Simulation summary

1. pyr-iron trifluoride: r2SCAN+U maximum local spin magnetic moment μ_spin within a sphere 4.10 μ_B [experiment: ordered moment = 3.32 μB (pyrochlore, for Fe, neutron diffraction)]
2. Lu2Ta2O7 (Fd-3m): DFT-HSE06 calculated energy gap 0.00 eV